| Crystal | Symmetry | Theory | D_calc [g/cc] | E_hull (compound itself excluded from the hull) [meV per atom] | Cohesive energy [eV atom⁻¹] |
|---|---|---|---|---|---|
| K₃CuAu₂As₂ | C2/m, monoclinic | DFT (r2SCAN) | 5.70 | -10 | 2.91 |